Computed values

[transition-state theory on r²SCAN+rVV10] bare NiSi(010) slab cut from the Pnma cell with b as its shortest edge, reaction HfCl4 → HfCl3* + Cl* (with further changes of bonds), in-plane cell area 1.13 nm², pressure of the gas 10 Pa (remark: this method missed its lab check on sticking probabilities; includes a rearrangement of the surface; other bonds change too; the product can fall back, so it assumes a further step that takes 1 s; the product is barely a minimum; the slab has a lower form): log₁₀ of the net reaction rate per surface site (s⁻¹) at 150 °C, side reactions ignored = -4.7, log₁₀ of the net reaction rate per surface site (s⁻¹) at 250 °C, side reactions ignored = -3.6, log₁₀ of the net reaction rate per surface site (s⁻¹) at 350 °C, side reactions ignored = -2.9, log₁₀ of the net reaction rate per surface site (s⁻¹) at 450 °C, side reactions ignored = -2.4
[transition-state theory on ωB97M-V//r²SCAN+rVV10] amorphous WO₃ slab with a surface OH density of 4.1 per nm², modeling the native oxide on tungsten, reaction O-H* + MoOCl4 → O-MoOCl3* + HCl, in-plane cell area 1.46 nm², pressure of the gas 10 Pa (remark: r2SCAN+rVV10 missed its lab check on sticking probabilities; a lower path may exist; one patch of a glass that a learned potential made; the saddle may be that of another motion): log₁₀ of the net reaction rate per surface site (s⁻¹) at 150 °C, side reactions ignored = 0.7, log₁₀ of the net reaction rate per surface site (s⁻¹) at 250 °C, side reactions ignored = 0.6, log₁₀ of the net reaction rate per surface site (s⁻¹) at 350 °C, side reactions ignored = 0.5, log₁₀ of the net reaction rate per surface site (s⁻¹) at 450 °C, side reactions ignored = 0.5
[transition-state theory on r²SCAN+rVV10] bare Ru(0001), reaction Ru(dmpd)2 → C14H21Ru* + H* (by C-H scission; Ru(dmpd)2 = bis(2,4-dimethylpentadienyl)ruthenium) at a full inhibitor layer of acetylacetone (enol) (bound by Hacac → C5H7O2* + ½ H2; 2.5 per nm²), 1.57 nm² cell, gas at 10 Pa (remark: not checked against measurements; an unconfirmed saddle; assumes that the H is carried off; the inhibitors move aside, over an unknown barrier; with estimated vibrations): log₁₀ of the net reaction rate per surface site (s⁻¹) at 150 °C, side reactions ignored = -6.4, log₁₀ of the net reaction rate per surface site (s⁻¹) at 250 °C, side reactions ignored = -5.7, log₁₀ of the net reaction rate per surface site (s⁻¹) at 350 °C, side reactions ignored = -5.2
[transition-state theory on ωB97M-V//r²SCAN+rVV10] amorphous Ta₂O₅ surface bearing 4.7 OH groups per nm², reaction Hf(NMe2)4 → Hf(NMe2)3* + NMe2* (Hf(NMe2)4 = tetrakis(dimethylamido)hafnium), in-plane cell area 1.27 nm², pressure of the gas 10 Pa (remark: r2SCAN+rVV10 missed its lab check on sticking probabilities; crowded by its periodic images; one patch of a glass that a learned potential made; the product can fall back, so it assumes a further step that takes 1 s; the slab has a lower form; with estimated vibrations): log₁₀ of the net reaction rate per surface site (s⁻¹) at 150 °C, side reactions ignored = -5.1, log₁₀ of the net reaction rate per surface site (s⁻¹) at 250 °C, side reactions ignored = -4.3, log₁₀ of the net reaction rate per surface site (s⁻¹) at 350 °C, side reactions ignored = -5.1, log₁₀ of the net reaction rate per surface site (s⁻¹) at 450 °C, side reactions ignored = -7.2
[transition-state theory on optB88-vdW//r²SCAN+rVV10] Cu2O(100) with 5.6 bridging OH per nm² (a model of copper's native oxide), reaction O-H* + Ru(EtCp)(NC4H4) → O-Ru(NC4H4)* + EtCpH (Ru(EtCp)(NC4H4) = (ethylcyclopentadienyl)(pyrrolyl)ruthenium), 1.43 nm² cell, gas at 10 Pa (remark: r2SCAN+rVV10 missed its lab check on sticking probabilities; a lower path may exist; with estimated vibrations): log₁₀ of the net reaction rate per surface site (s⁻¹) at 150 °C, side reactions ignored = -10.9, log₁₀ of the net reaction rate per surface site (s⁻¹) at 250 °C, side reactions ignored = -9.0, log₁₀ of the net reaction rate per surface site (s⁻¹) at 350 °C, side reactions ignored = -7.8, log₁₀ of the net reaction rate per surface site (s⁻¹) at 450 °C, side reactions ignored = -6.8
[transition-state theory on r²SCAN+rVV10] bare Mo(110) slab, reaction Mo(NtBu)2(NMe2)2 → Mo(NtBu)(NMe2)2* + NtBu* (Mo(NtBu)2(NMe2)2 = bis(tert-butylimido)bis(dimethylamido)molybdenum) at a full inhibitor layer of aniline (bound by aniline → C6H6N* + ½ H2; 2.6 per nm²), in-plane cell area 1.54 nm², pressure of the gas 10 Pa (remark: not checked against measurements; from a constrained structure, not a true saddle; its electronic state is in doubt; the final products' energy is unknown; with estimated vibrations): log₁₀ of the net reaction rate per surface site (s⁻¹) at 150 °C, side reactions ignored = -81.9, log₁₀ of the net reaction rate per surface site (s⁻¹) at 250 °C, side reactions ignored = -67.4, log₁₀ of the net reaction rate per surface site (s⁻¹) at 350 °C, side reactions ignored = -57.6
[transition-state theory on optB88-vdW//r²SCAN+rVV10] a-Si₃N₄ with 4.3 NH₂/nm² and 4.3 NH/nm², reaction N-[C3H7Cl2Si]* + MoCl5 → N-MoCl4* + [C3H7Cl2Si]Cl at a full inhibitor layer of trichloro(propyl)silane (bound by Si(nPr)Cl3 + H* → SiC3H7Cl2* + HCl; 2.6 per nm²), less one molecule per cell,, in-plane cell area 1.16 nm², pressure of the gas 10 Pa (remark: not checked against measurements; from a constrained structure, not a true saddle; its edge-sharing tetrahedra may be unusually reactive; one patch of a glass that a learned potential made; the separated products may be too high; the slab has a lower form; with estimated vibrations): log₁₀ of the net reaction rate per surface site (s⁻¹) at 250 °C, side reactions ignored = -18.6, log₁₀ of the net reaction rate per surface site (s⁻¹) at 400 °C, side reactions ignored = -14.9, log₁₀ of the net reaction rate per surface site (s⁻¹) at 550 °C, side reactions ignored = -12.5
[transition-state theory on rev-vdW-DF2//r²SCAN+rVV10] clean C54-TiSi₂(001), reaction MoO2Cl2 → MoO2Cl* + Cl* at a full inhibitor layer of aniline (bound by aniline → C6H6N* + H*; 4.5 per nm²), in-plane cell area 1.57 nm², pressure of the gas 10 Pa (remark: not checked against measurements; from a constrained structure, not a true saddle; other bonds change too; the product can fall back, so it assumes a further step that takes 1 s; the slab has a lower form; the top may be a constrained point on the way into the layer; with estimated vibrations): log₁₀ of the net reaction rate per surface site (s⁻¹) at 250 °C, side reactions ignored = -8.1, log₁₀ of the net reaction rate per surface site (s⁻¹) at 400 °C, side reactions ignored = -9.3, log₁₀ of the net reaction rate per surface site (s⁻¹) at 550 °C, side reactions ignored = -10.1
[transition-state theory on rev-vdW-DF2//r²SCAN+rVV10] TiN(111) capped by 1 ML O in the next-layer N positions, with one in three O bearing H, reaction O-H* + CoCp2 → O-Co(C5H5)* + CpH (CoCp2 = bis(cyclopentadienyl)cobalt), in-plane cell area 0.93 nm², pressure of the gas 10 Pa (remark: this method missed its lab check on sticking probabilities; from a constrained structure, not a true saddle; with estimated vibrations): log₁₀ of the net reaction rate per surface site (s⁻¹) at 150 °C, side reactions ignored = -4.7, log₁₀ of the net reaction rate per surface site (s⁻¹) at 250 °C, side reactions ignored = -3.9, log₁₀ of the net reaction rate per surface site (s⁻¹) at 350 °C, side reactions ignored = -3.3, log₁₀ of the net reaction rate per surface site (s⁻¹) at 450 °C, side reactions ignored = -2.8
[transition-state theory on r²SCAN+rVV10] w-CoO(0001) with a bridging OH density of 5.7 × 10¹⁴ cm⁻² (Co native oxide model), reaction [C4H9S]* + MoCl5 → Cl* + [C4H9S]MoCl4 at a full inhibitor layer of butanethiol (bound by BuSH + OH* → C4H9S* + H2O; 5.7 per nm²), less one molecule per cell,, in-plane cell area 1.40 nm², pressure of the gas 10 Pa (remark: not checked against measurements; from a constrained structure, not a true saddle; in the adsorbed product the ligand only bridges to the surface; its electronic state is in doubt; other bonds change too; the adsorbed precursor is ionized, so this holds only at about one per cell; the top may be a constrained point on the way into the layer; with estimated vibrations): log₁₀ of the net reaction rate per surface site (s⁻¹) at 250 °C, side reactions ignored = -1.0, log₁₀ of the net reaction rate per surface site (s⁻¹) at 400 °C, side reactions ignored = -0.8, log₁₀ of the net reaction rate per surface site (s⁻¹) at 550 °C, side reactions ignored = -0.7
[transition-state theory on HSE06-D3(BJ)//r²SCAN+rVV10] amorphous SiO₂ surface bearing 4.1 OH groups per nm², reaction C2H3O2* + H2 → AcOH + H* at a full inhibitor layer of acetic acid (bound by AcOH + OH* → C2H3O2* + H2O; 3.4 per nm²), in-plane cell area 1.45 nm², pressure of the gas 10 Pa (remark: r2SCAN+rVV10 missed its lab check on layers' densities and losses; one patch of a glass that a learned potential made; the loss may only thin the layer; the slab has a lower form): log₁₀ of the net reaction rate per surface site (s⁻¹) at 150 °C, side reactions ignored = -17.8, log₁₀ of the net reaction rate per surface site (s⁻¹) at 250 °C, side reactions ignored = -14.0, log₁₀ of the net reaction rate per surface site (s⁻¹) at 350 °C, side reactions ignored = -11.4, log₁₀ of the net reaction rate per surface site (s⁻¹) at 450 °C, side reactions ignored = -9.5
[transition-state theory on optB88-vdW//r²SCAN+rVV10] bare W(110), reaction Hf(MeCp)2Me(OMe) → Hf(MeCp)2(OMe)* + Me* (Hf(MeCp)2Me(OMe) = methoxo(methyl)bis(methylcyclopentadienyl)hafnium) at a full inhibitor layer of bis(dimethylamino)dimethylsilane (bound by SiMe2(NMe2)2 → SiC4H12N* + C2H6N*; 1.3 per nm²), 1.48 nm² cell, gas at 10 Pa (remark: not checked against measurements; a product has no bond to the surface, and might desorb; an unconfirmed saddle; the inhibitors move aside, over an unknown barrier; the product can fall back, so it assumes a further step that takes 1 s; with estimated vibrations): log₁₀ of the net reaction rate per surface site (s⁻¹) at 150 °C, side reactions ignored = -21.9, log₁₀ of the net reaction rate per surface site (s⁻¹) at 250 °C, side reactions ignored = -21.0, log₁₀ of the net reaction rate per surface site (s⁻¹) at 350 °C, side reactions ignored = -20.3
[transition-state theory on optB88-vdW//r²SCAN+rVV10] bare Cu(111) slab, reaction [C6H13S]* + HfCl4 → Cl* + [C6H13S]HfCl3 at a full inhibitor layer of hexanethiol (bound by HexSH → C6H13S* + ½ H2; 6.1 per nm²), less one molecule per cell,, in-plane cell area 1.48 nm², pressure of the gas 10 Pa (remark: not checked against measurements; from a constrained structure, not a true saddle; the products lie above the transition state; the top may be a constrained point on the way into the layer; with estimated vibrations): log₁₀ of the net reaction rate per surface site (s⁻¹) at 150 °C, side reactions ignored = -10.1, log₁₀ of the net reaction rate per surface site (s⁻¹) at 250 °C, side reactions ignored = -7.4, log₁₀ of the net reaction rate per surface site (s⁻¹) at 350 °C, side reactions ignored = -6.2
[transition-state theory on r²SCAN+rVV10] amorphous TiO₂ surface bearing 4.1 OH groups per nm², reaction O-H* + MoO2Cl2 → O-MoO2Cl* + HCl at a full inhibitor layer of 3-hexyne (bound by hexyne + H* → C6H11*; 2.7 per nm²), in-plane cell area 1.46 nm², pressure of the gas 10 Pa (remark: not checked against measurements; an unconfirmed saddle; one patch of a glass that a learned potential made; the separated products may be too high; with estimated vibrations): log₁₀ of the net reaction rate per surface site (s⁻¹) at 250 °C, side reactions ignored = 2.2, log₁₀ of the net reaction rate per surface site (s⁻¹) at 400 °C, side reactions ignored = 2.1, log₁₀ of the net reaction rate per surface site (s⁻¹) at 550 °C, side reactions ignored = 2.1
[transition-state theory on rev-vdW-DF2//r²SCAN+rVV10] bare Co(0001) slab, reaction Hf(NMe2)4 → Hf(NMe2)3* + NMe2* (Hf(NMe2)4 = tetrakis(dimethylamido)hafnium) at a full inhibitor layer of (dimethylamino)trimethylsilane (bound by SiMe3(NMe2) → SiC5H14N* + ½ H2; 2.0 per nm²), in-plane cell area 1.47 nm², pressure of the gas 10 Pa (remark: not checked against measurements; a structure isn't fully relaxed; from a constrained structure, not a true saddle; the final products' energy is unknown; the inhibitors move aside, over an unknown barrier; with estimated vibrations): log₁₀ of the net reaction rate per surface site (s⁻¹) at 150 °C, side reactions ignored = -25.5, log₁₀ of the net reaction rate per surface site (s⁻¹) at 250 °C, side reactions ignored = -21.7, log₁₀ of the net reaction rate per surface site (s⁻¹) at 350 °C, side reactions ignored = -19.0
[transition-state theory on r²SCAN+rVV10] hexagonal La₂O₃(0001) surface with a hydroxyl density of 10.0 OH/nm², reaction O-H* + HfCl4 → O-HfCl3* + HCl, in-plane cell area 1.20 nm², pressure of the gas 10 Pa (remark: this method missed its lab check on sticking probabilities; a higher saddle may lie on the way; includes a rearrangement of the surface; other bonds change too; the saddle may be that of another motion; the slab has a lower form; the surface has many forms, and lower ones may exist; with estimated vibrations): log₁₀ of the net reaction rate per surface site (s⁻¹) at 150 °C, side reactions ignored = -3.5, log₁₀ of the net reaction rate per surface site (s⁻¹) at 250 °C, side reactions ignored = -0.4, log₁₀ of the net reaction rate per surface site (s⁻¹) at 350 °C, side reactions ignored = 1.7, log₁₀ of the net reaction rate per surface site (s⁻¹) at 450 °C, side reactions ignored = 3.2
[transition-state theory on HSE06-D3(BJ)//r²SCAN+rVV10] m-HfO₂(1̄11) with surface hydroxyls present as bridging OH (2.3 nm⁻²) and terminal OH (2.3 nm⁻²), reaction O-H* + SiMe3(NMe2) → O-SiMe3* + HNMe2 (SiMe3(NMe2) = (dimethylamino)trimethylsilane), in-plane cell area 1.31 nm², pressure of the gas 10 Pa (remark: r2SCAN+rVV10 missed its lab check on sticking probabilities; the adsorbed and transition states count from slightly different forms of the surface; the reference surface relaxed to a lower form): log₁₀ of the net reaction rate per surface site (s⁻¹) at 150 °C, side reactions ignored = 1.8, log₁₀ of the net reaction rate per surface site (s⁻¹) at 250 °C, side reactions ignored = 0.9, log₁₀ of the net reaction rate per surface site (s⁻¹) at 350 °C, side reactions ignored = 0.2, log₁₀ of the net reaction rate per surface site (s⁻¹) at 450 °C, side reactions ignored = -0.2
[transition-state theory on HSE06-D3(BJ)//r²SCAN+rVV10] amorphous Al₂O₃ surface bearing 7.2 OH groups per nm², reaction [C4H10O3P]* + Ru(tmm)(CO)3 → [C4H10O3P]Ru(tmm)(CO)2* + CO (Ru(tmm)(CO)3 = tricarbonyl(trimethylenemethane)ruthenium) at a full inhibitor layer of butylphosphonic acid (bound by BuPO3H2 + OH* → PC4H10O3* + H2O; 5.4 per nm²), less one molecule per cell,, in-plane cell area 1.11 nm², pressure of the gas 10 Pa (remark: not checked against measurements; one patch of a glass that a learned potential made; the reference layer relaxed to a lower form; the slab has a lower form; with estimated vibrations): log₁₀ of the net reaction rate per surface site (s⁻¹) at 150 °C, side reactions ignored = -16.0, log₁₀ of the net reaction rate per surface site (s⁻¹) at 250 °C, side reactions ignored = -13.2, log₁₀ of the net reaction rate per surface site (s⁻¹) at 350 °C, side reactions ignored = -11.4
[transition-state theory on optB88-vdW//r²SCAN+rVV10] 4H-SiC(0001) slab with every top-layer silicon atom terminated by one OH group, reaction O-H* + MoF6 → O-MoF5* + HF, in-plane cell area 0.98 nm², pressure of the gas 10 Pa (remark: r2SCAN+rVV10 missed its lab check on sticking probabilities; a higher saddle may lie on the way; an electron probably moves on adsorption; on the hexagonally stacked one of this polytype's two terraces): log₁₀ of the net reaction rate per surface site (s⁻¹) at 150 °C, side reactions ignored = -0.7, log₁₀ of the net reaction rate per surface site (s⁻¹) at 250 °C, side reactions ignored = -0.8, log₁₀ of the net reaction rate per surface site (s⁻¹) at 350 °C, side reactions ignored = -0.8, log₁₀ of the net reaction rate per surface site (s⁻¹) at 450 °C, side reactions ignored = -0.8
[transition-state theory on rev-vdW-DF2//r²SCAN+rVV10] amorphous MoO₃ with 4.1 OH/nm² (model of the native oxide on Mo), reaction [C4H9O3P]H* + HfCl4 → [C4H9O3P]HfCl3* + HCl at a full inhibitor layer of butylphosphonic acid (bound by BuPO3H2 + OH* → PC4H10O3* + H2O; 3.4 per nm²), less one molecule per cell,, in-plane cell area 1.46 nm², pressure of the gas 10 Pa (remark: not checked against measurements; a structure isn't fully relaxed; from a constrained structure, not a true saddle; one patch of a glass that a learned potential made; the reference layer relaxed to a lower form; with estimated vibrations): log₁₀ of the net reaction rate per surface site (s⁻¹) at 150 °C, side reactions ignored = 4.1, log₁₀ of the net reaction rate per surface site (s⁻¹) at 250 °C, side reactions ignored = 4.0, log₁₀ of the net reaction rate per surface site (s⁻¹) at 350 °C, side reactions ignored = 3.6
[transition-state theory on HSE06-D3(BJ)//r²SCAN+rVV10] hydroxylated monoclinic ZrO₂(1̄11) with 4.5 bridging OH nm⁻², reaction O-H* + HfCl4 → O-HfCl3* + HCl at a full inhibitor layer of butylphosphonic acid (bound by BuPO3H2 + OH* → PC4H10O3* + H2O; 4.5 per nm²), less one molecule per cell,, in-plane cell area 1.33 nm², pressure of the gas 10 Pa (remark: not checked against measurements; from a constrained structure, not a true saddle; other bonds change too; the reference layer relaxed to a lower form; the separated products may be too high; the true top may be higher; with estimated vibrations): log₁₀ of the net reaction rate per surface site (s⁻¹) at 150 °C, side reactions ignored = -1.6, log₁₀ of the net reaction rate per surface site (s⁻¹) at 250 °C, side reactions ignored = -1.4, log₁₀ of the net reaction rate per surface site (s⁻¹) at 350 °C, side reactions ignored = -1.2